compound, space group, case, method, remark, result
Au7Sn, Fm-3m, on the lattice of Pt7Sn, r2SCAN-L, -, density of states within about 0.2 eV of the Fermi level 0.285 states/eV per atom
Cs2TaOF5, I4mm, -, MACE-MPA-0 (machine-learned potential), -, volume 23 Å³/atom
CsRbHfBr4I2, Cm, -, hybrid DFT (HSE06), doubtful: it includes the strain energy of another functional's geometry, energy of mixing from Rb2HfBr4I2 and Cs2HfBr4I2 in the C2/m structure 2.747 meV/atom
HfTi2S2Se4, P3m1, on the lattice of HfSn2S2Se4, hybrid DFT (HSE06), -, computed smallest direct gap 0.743 eV
Ga2GeTe, I-42d, +1% biaxial strain in the (001) plane, CAM-B3LYP, -, "computed smallest direct gap 3.009 eV; energy relative to the unstrained cell 1.616 meV/atom; mean in-plane stress, positive in tension 0.958 GPa"
ordered Cs0.5Rb0.5Te, Pmc2_1, +2% biaxial strain in the (001) plane, DFT (r2SCAN), -, lowest optical phonon at the zone centre (negative if imaginary) 25.57 cm⁻¹
ScAsO4, Cmmm, -, AK13, -, mean electronic relative permittivity 4.282; long-wavelength refractive index (mean over directions) 2.069
SrPdO3, P6_322, -, SCAN+rVV10, doubtful, mean electron effective mass 2.10 m_e
IrRuGe, P-62m, -, hybrid DFT (HSE06), -, density of states within about 0.2 eV of the Fermi level 0.457 states/eV per atom
Ti2Rh2Co3Ni, Fmmm, -, DFT (r2SCAN), -, mean distance from Ni to its 12 nearest neighbours 2.580 Å
In4NAs3, P3m1, at 3 GPa, HISS, -, density of states within about 0.2 eV of the Fermi level 0.030 states/eV per atom
HgBe5S3Se3, P3m1, -, DFT (r2SCAN), -, hole mass (harmonic mean over directions) 0.726 m_e
YZrF6, Fm-3m, +0.5% uniaxial strain along [110], PET-OMAD-S (machine-learned potential), -, volume 19 Å³/atom
FrFeF6, R-3m, -, r2SCAN+rVV10, -, formation energy -2.4 eV/atom
LaInO3, P6_3/mmc, -2.4% biaxial strain in the (0001) plane, DFT (PBEsol), without LO-TO splitting, highest zone-center phonon frequency 608 cm-1
α-MoB, -, +2.25% shear strain between [110] and [001], PBEsol+DMFT, -, largest lasting moment of a d shell in the paramagnet 0.056 μB; largest instantaneous moment of a d shell 1.716 μB; mass enhancement of the quasiparticles 1.081
CaLaIr2, Fm-3m, -, HSE12s+SOC, -, density of states within about 0.2 eV of the Fermi level 0.435 states/eV per atom; mean Fermi velocity 7.767 10⁵ m/s
SrPbLaTaO6, Cm, on the lattice of BaSrLaTaO6, DFT (PBEsol), without LO-TO splitting, highest zone-center phonon frequency 744 cm-1
Ga4AlN3Sb2, R3m, -, DFT (LDA), -, formation energy -0.5 eV/atom
SiCl3, R-3, -, HSE06+BSE, -, binding energy of the lowest direct exciton 2.051 eV; energy of the lowest bright exciton 4.517 eV; refractive index at 589 nm with excitons 1.732
MnIrCoPb, F-43m, at 12 GPa, HISS, -, computed band gap 0.0 eV
ZnCd5S4Te2, P1, -, MACE-MPA-0 (machine-learned potential), -, volume 28 Å³/atom
ZrGa2Si, P4/mmm, -, DFT (PBEsol), -, volume 16 Å³/atom
NbPt3S8, P-3m1, -, rVV10, without LO-TO splitting, highest zone-center phonon frequency 328 cm-1
La2Co4Ge3As, Amm2, on the lattice of La2Co4Sb3As, hybrid DFT (HSE06), doubtful: it relaxed to a cell whose proportions differ from the given one's by over 8%, computed band gap 0.0 eV
MgCdZnO3, P-3m1, -2% uniaxial strain along [0001], HSEsol, -, computed band gap 2.6 eV
LaNiCu2, R-3m, on the lattice of SrNiCu2, DFT (PBEsol), -, "resistivity times mean free path, ρλ (in the basal plane) 10.70 10⁻¹⁶ Ω m²; resistivity times mean free path, ρλ (along c) 15.54 10⁻¹⁶ Ω m²"
ZnHfF6, Fm-3m, -, DFT (PBEsol), -, shear modulus (Hill average) 32.73 GPa; Young's modulus (Hill average) 87.65 GPa; elastic constant C11 191.8 GPa; elastic constant C12 40.11 GPa; elastic constant C44 17.16 GPa
ordered EuFe2As0.5P1.5, Amm2, on the lattice of Eu2Pd4AsP3, HSEsol, -, largest spin moment on one atom 6.929 μB
ordered MgSi0.75Ge0.25N2, P1, -, optB88-vdW, doubtful: it includes the strain energy of another functional's geometry, energy of mixing from MgSiN2 and MgGeN2 in the Pna21 structure 5.199 meV/atom
Sr6SnO8, Fm-3m, -, MACE-MPA-0 (machine-learned potential), -, shear modulus (Hill average) 51.18 GPa; Young's modulus (Hill average) 127.3 GPa; elastic constant C11 155.3 GPa; elastic constant C12 46.63 GPa; elastic constant C44 49.18 GPa; Poisson's ratio (Hill average) 0.244
Mg3Co2Ga, P4/mmm, -, HSE03, doubtful: it relaxed to a cell whose proportions differ from the given one's by over 8%, lowest optical phonon at the zone centre (negative if imaginary) 98.02 cm⁻¹